First-principles data

formula	symmetry	case	theory	remark	result
gas-phase dissociation WEtCl5⁻ → WCl5 + C2H5⁻	-	-	ωB97M-V//ωB97X-D3(BJ)	not checked against measurements; far from the other functionals	dissociation energy at 0 K 5.01 eV
N at the coincidence interface of Cu(111) with Ru(0001)	-	one solute atom per 0.72 nm², matched at 13:12 surface cells, rotated by 16.1°, Ru strained by -2.7% and -2.7%	DFT-PBEsol	the same calculation in r2SCAN missed its lab check; an idealized interface, with no sites tried inside the Ru; the conductor would break within itself first	Rice-Wang embrittlement energy per solute atom, signed negative for embrittlers and positive for cohesion enhancers, solute ending up on the Ru fracture surface -1.26 eV
O interstitial at the asymmetric 70° (10 -6 -4 1)/(8 -6 -2 -9) grain boundary in hcp Ru	-	MLIP stability rank 130/137 (rank 1 most stable), solute coverage 0.99 atoms/nm²	DFT-r2SCAN	not checked against measurements	impurity segregation energy from the most stable site in the ruthenium bulk (negative if the impurity is bound) -0.12 eV
cerium-doped ZrO2 in the polar Pca2_1 phase, Ce on 6.25% of cation sites	-	(111) thin film, in-plane biaxial strain +2%, one Zr30Ce2O64 quasirandom supercell, homogeneous ferroelectric switching with the path passing through the tetragonal polymorph	r2SCAN+rVV10	the tetragonal structure is distorted	mean anion travel with respect to the cation sublattice 0.504 Å; average dynamical charge per anion along the switching path -1.95 e
Si substituting for Ru in amorphous Ru70Ta30	-	mean of the per-site values	DFT-r2SCAN	not checked against measurements; a learned potential made the glass	substitutional energy with respect to bulk silicon and bulk ruthenium -1.23 eV
Ta at the Mo(110)/TaN(0001) coincidence interface with N-terminated WC-type TaN	-	solute coverage 1 atom per 1.05 nm², 15:14 coincidence cell, 0.4° rotation, TaN strained 1.4% and -0.7%	DFT-r2SCAN	not checked against measurements; an idealized interface, with no sites tried inside the TaN	ΔE_seg for the most stable segregation site, bulk Mo substitutional reference (negative = attractive) -0.61 eV
amorphous In-Ga oxide (In:Ga = 1:2)	-	O atom (bonded to 2 In and 1 Ga at 1.89 to 2.10 Å), defect-free, quenched sample 2	DFT-r2SCAN	such values missed their lab check; a learned potential made the glass	electric quadrupole coupling constant C_Q of the O-17 nucleus 5.03 MHz; EFG asymmetry parameter η 0.37
adsorbate-free InAs(110)	-	reaction Ga (adatom) + In (top layer) → Ga (top layer) + In (adatom) (an adatom's exchange into the top layer), lateral cell area of 1.57 nm²	rev-vdW-DF2//r2SCAN+rVV10	not checked against measurements	forward activation energy 0.86 eV; activation energy for the back reaction 1.18 eV
AsO4³⁻ ion in water solution	-	tetrahedral geometry, singlet state	ωB97M-V/SMD//B3LYP-D4 with 12 explicit outer waters	-	mean IAO-derived total charge carried by the outer-shell waters -1.03 e
ferroelectric Pca2_1 HfO2(001) film sandwiched between W(110) electrodes under short-circuit conditions	-	6 cation layers thick, bcc W strained to match the film, single domain with abrupt interfaces, polarization relative to cubic fluorite	LDA on r2SCAN+rVV10 geometries	not checked against measurements; the film is so thin that its interfaces distort its middle	out-of-plane E-field in the film (negative if depolarizing) 1.9 MV/cm
polar orthorhombic (Pca21) Hf0.5Zr0.5O2 with Ti on 6.25% of the cation sites	-	(111) film at -3% biaxial strain, one quasi-random Hf15Zr15Ti2O64 cell, uniform polarization reversal with oxygen crossing the cation planes, through Pbcm	r2SCAN+rVV10	not checked against measurements	ferroelectric switching barrier 103.8 meV per formula unit; energy of the switched state relative to the initial state, with the dopant sites unchanged -3.6 meV per formula unit; spontaneous polarization Ps (half the switched charge along c) 64.7 μC cm⁻²; spontaneous polarization Ps perpendicular to the film plane 39.1 μC cm⁻²
Al7BN8	Cm	interstitial Zn, an ordered alloy, with the pure elements as reservoirs	DFT-HSE06	a lower state may be missing; the guest may have taken a host atom's site; not checked against measurements	E_form at the VBM (q = +1) 1.20 eV
amorphous Ta2O5 with 4.7×10¹⁴ OH/cm²	-	reaction Ru(tmm)(CO)3 → Ru(tmm)(CO)2* + CO (Ru(tmm)(CO)3 = tricarbonyl(trimethylenemethane)ruthenium) at a full inhibitor layer of trimethoxy(propyl)silane (bound by Si(nPr)(OMe)3 + H* → SiC5H13O2* + CH4O; 1.6 per nm²), less one molecule per cell,, slab cell with a surface area of 1.27 nm²	rev-vdW-DF2//r2SCAN+rVV10	not checked against measurements; one patch of a glass that a learned potential made; the slab has a lower form	energy of the adsorbed products relative to the separated reactants 0.71 eV; reaction energy including product desorption, relative to the separated reactants 0.90 eV
NH2 adsorption on fluorinated rutile-phase TiO2(110) (5.2 F_t and 5.2 F_br per nm²)	-	molecularly adsorbed at 0.87 per nm²	r2SCAN+rVV10	the surface is metastable, as it has a lower form	net QTAIM charge of the adsorbate 0.17 e; ΔE_vac on adsorption -0.84 eV; absolute Hirshfeld spin moment of the adsorbate 0.93 μ_B
α-quartz SiO2	P3221	vacancy of Si next to interstitial H, charge +1, spin 1, about C1 symmetry, nucleus: O with 2 Si at 1.69 to 1.70 Å, part of the defect, 2.87 Å from the atom with the most spin	DD-PBE0 on HSE06 geometries	-	isotropic hyperfine parameter a for ¹⁷O 1.54 MHz; uniaxial hyperfine constant b of the oxygen-17 nucleus (A∥ = a + 2b) -0.23 MHz; ¹⁷O quadrupole coupling constant -7.75 MHz; net unpaired spin inside the atomic Voronoi polyhedron 0.000 electrons
aqueous-phase reaction YF3(H2O)4 + H2O → YF3(OH)(H2O)4⁻ + H⁺	-	-	ωB97M-V/SMD//B3LYP-D4 with 12 explicit outer waters	this method missed its lab check; the method's mean absolute error on like measurements is 1.6 log units	ionisation constant pKa at 25 °C 10.7; standard reaction Gibbs energy at 25 °C 60.9 kJ/mol